MgNi$_2$Cu$_3$ (P6/mmm) by r²SCAN => bare Drude plasma energy 4.91 eV, lowest principal unscreened plasma frequency 4.53 eV, lowest plasmon energy 10.56 eV, LSPR quality factor −ε′/ε″ (λ = 633 nm) 0.34, absorptance averaged over the solar spectrum in the opaque limit 36 %, visible transmittance T$_{vis}$ at a film thickness of 10 nm 30 %